DFT results

- a-HfO2 with an OH site density of 6.7 sites/nm², reaction O-[C2H6ClSi]* + Hf(NMe2)4 → O-Hf(NMe2)3* + [C2H6ClSi]NMe2 (Hf(NMe2)4 = tetrakis(dimethylamido)hafnium) at a full inhibitor layer of dichlorodimethylsilane (bound by SiMe2Cl2 + H* → SiC2H6Cl* + HCl; 3.3 per nm²), less one molecule per cell,, A = 1.19 nm² per cell: ωB97M-V//r2SCAN+rVV10 (remark: not checked against measurements; an unconfirmed saddle; one patch of a glass that a learned potential made) transition-state energy (relative to the separated reactants) 0.71 eV, activation barrier (from the adsorbed state) 1.59 eV